First-principles data

## ZrF$_2$ on the Al-terminated (110) surface of D0₂₃ ZrAl$_3$
rev-vdW-DF2 results
shortest bond from adsorbate Zr to surface Al: 2.85 Å
shortest bond from adsorbate F to surface Al: 1.91 Å
longest Zr-F bond length within the adsorbate: 2.10 Å

## zincblende gallium(III) phosphide, substitutional Cd on the Ga site adjacent to a vacant P site, charge +1, spin 1/2, about Cs symmetry, nucleus: Cd with 3 P at 2.49 Å, part of the defect, 3.96 Å from the atom with the most spin
DFT-HSE06 results
remark: this charge is never the stable one; the isotropic part lacks core polarization
isotropic ¹¹¹Cd hyperfine coupling a: -79.2 MHz
axial ¹¹¹Cd hyperfine coupling b (A∥ = a + 2b): -26.7 MHz

## vitreous Ta$_3$N$_5$, reaction Ta-N + HCl → Ta-Cl + H-N of one molecule with one Ta-N bond, at one 2.06 Å bond picked as typical, with the attacked Ta bonded to 5 N, and the leaving N to 4 Ta at angles of 100°, 112° and 134° to the bond
PBE0-D3(BJ) on r²SCAN+rVV10 geometries results
remark: a learned potential made the glass
calculated gap of the cell at Γ (before the molecule comes): 3.08 eV

## bare Ir(111) surface, band of the rock of CH3 bonded to Si (the highest in wavenumber of 3 such; one mode per cell) at the reacting site after the step SiMe3* → SiMe2* + Me* (earlier: SiMe3(NMe2) dissociates at its bond to NMe2), 1.0 nm² cell
DFT-PBEsol results
remark: not checked against measurements; the product may have lower forms
infrared intensity (per cell, field normal to the surface): 26 km/mol

## one Re atom on free-standing monolayer 1T-PtSe2 with two Se vacancies, one in each face and as close as they can be
RPBE on r²SCAN+rVV10 geometries results
remark: the same calculation in r2SCAN+rVV10 missed its lab check; a lower state that displaces an atom of the sheet isn't counted
binding energy (at its deepest site, against the free atom, positive if bound): 4.15 eV

## aqueous-phase [ReO$_3$(C$_3$H$_3$O$_4$)(H$_2$O)$_2$], distorted octahedral, singlet, ligand bound by 1 carboxyl O, protonated at carboxyl O; ligand, in any protonation state: malonate
ωB97M-V/SMD//B3LYP-D4 with no outer waters results
Wiberg bond order from Re to the ligand's carboxyl O: 0.39
lowest Wiberg bond order from Re to oxo: 1.54
highest Wiberg bond order from Re to oxo: 1.58
lowest Wiberg bond order from Re to water: 0.24
highest Wiberg bond order from Re to water: 0.26

## V_As+2H defect near the interface of Al$_2$O$_3$ on In$_{0.5}$Ga$_{0.5}$As(001) with an As-terminated surface, 1.1 Å into the In0.5Ga0.5As from interface 1, the upper As-terminated (001) face of In0.5Ga0.5As against Al2O3
DFT-HSE06 results
remark: one site in one model; one charge is only metastable; this method missed its lab check
transition level above valence band of In0.5Ga0.5As (+1/0): 0.94 eV
transition level above valence band of In0.5Ga0.5As (+1/-1): 0.83 eV
transition level above valence band of In0.5Ga0.5As (0/-1): 0.73 eV

## RhCl(CO)$_2$ on Al/Rh-terminated RhAl(110) at an initial Al adatom coverage of 15.8 × 10¹⁴ cm⁻², 1.01 nm² cell
RPBE//rev-vdW-DF2 results
remark: the same calculation in rev-vdW-DF2 missed its lab check on clean surfaces; the surface itself rearranges; a bond is so stretched that an adsorbate may be little more than its pieces; an adsorbed state may be short-lived; it may split as it lands
adsorption energy (negative if bound): -2.71 eV

## calcium disilicide [R$\bar{3}$m, no. 166], antisite disorder, long-range order parameter 0.75, where 1 is ordered and 0 random
DFT-PBEsol results
remark: the lattice partly rebuilt itself on relaxing
density of states at the Fermi level: 0.28 states/(eV atom)
energy above the perfect crystal: 0.166 eV/atom

## monoclinic zirconium dioxide [P2$_1$/c, no. 14], substitutional F on the O site adjacent to substitutional Ga on the Zr site, in its lowest form at each charge
DFT-HSE06 results
remark: not checked against measurements
relaxation volume (charge 0): -1.2 Å³
slope of the formation energy with tensile biaxial strain in the (001) plane (charge 0): 84 meV/%
slope of the formation energy with tensile strain under uniaxial stress along [100] (charge 0): 7 meV/%

## α-cristobalite SiO$_2$(101) at a hydroxyl coverage of 4.9 nm⁻² (one OH per silanol Si), reaction O-SiH(NMe2)(OH)* + H2O → O-SiH(OH)2* + HNMe2 (co-reactant's ligand exchange; following O-H* + SiH(NMe2)3 → O-SiH(NMe2)2* + HNMe2 and then O-SiH(NMe2)2* + H2O → O-SiH(NMe2)(OH)* + HNMe2; the grafted Si is bonded to one O of the surface), 1.63 nm² cell
transition-state theory on HSE06-D3(BJ)//r²SCAN+rVV10 with a CCSD(T) cluster correction results
remark: r2SCAN+rVV10 missed its lab check on barriers; a higher saddle may lie on the way
log10 of the rate of crossing the barrier in s⁻¹ (from the gas at 1 Torr, per free site, 100 °C): -0.8
log10 of the rate of crossing the barrier in s⁻¹ (from the gas at 1 Torr, per free site, 200 °C): -0.3
log10 of the rate of crossing the barrier in s⁻¹ (from the gas at 1 Torr, per free site, 300 °C): 0.0
log10 of the rate of crossing the barrier in s⁻¹ (from the gas at 1 Torr, per free site, 400 °C): 0.2
log10 of the rate constant of crossing the barrier in s⁻¹ (from the adsorbed state, 100 °C): -0.4
log10 of the rate constant of crossing the barrier in s⁻¹ (from the adsorbed state, 200 °C): 2.3

## the aqueous conversion of [Mn(C2H3O2)(OH)(H2O)4] (distorted octahedral, sextet, ligand bound by 1 carboxyl O) to [Mn(C2H3O2)(OH)(H2O)3] (octahedral, sextet, ligand bound by 2 carboxyl O), balanced by liquid water; ligand, in any protonation state: acetate
r²SCAN-D4/SMD//B3LYP-D4 with no outer waters results
remark: not checked against measurements
standard Gibbs energy change at 25 °C: -8.6 kJ/mol

## silicon-I, substitutional Bi atom, charge 0, spin 1/2, about Td symmetry, nucleus: Si with 4 Si at 2.35 to 2.36 Å, 5.78 Å from the atom with the most spin, mean of 12 alike
r²SCAN on HSE06 geometries results
remark: the cell is far too small for this state; the isotropic part lacks core polarization
isotropic ²⁹Si hyperfine coupling a: -18.7 MHz
axial ²⁹Si hyperfine coupling b (A∥ = a + 2b): -0.14 MHz

## 2H-MoTe2 [P63/mmc], La on Mo's site
r²SCAN+rVV10 results
Bader charge of the La atom (defect charge -2): 1.36 e
Bader charge of the La atom (defect charge -3): 1.34 e

## the gas-phase ion-pair formation e⁻ + CoCp(NMe3) → CoCp⁻ + NMe3⁺ + e⁻
B2GP-PLYP-D3(BJ)//ωB97X-D3(BJ) results
remark: not checked against measurements; a structure keeps a stray imaginary mode
thermochemical threshold energy at 0 K: 8.44 eV

## cubic yttria [Ia$\bar{3}$, no. 206], substitutional Sb on the Y site, on the Y site with 6 O neighbours at a mean 2.28 Å, net spin 0 μB at charge -2 and 1 μB at charge -3
DD-r²SCAN results
remark: a lower electronic state was found; it has rearranged away from the named sites; one charge is never the lowest (negative U); one vibration describes it poorly; such values missed their lab check
Huang Rhys factor (charge -2, from the geometry of charge -3): 98
effective phonon energy (charge -2, along the -2/-3 configuration coordinate): 19 meV
effective phonon energy (charge -3, along the -2/-3 configuration coordinate): 18 meV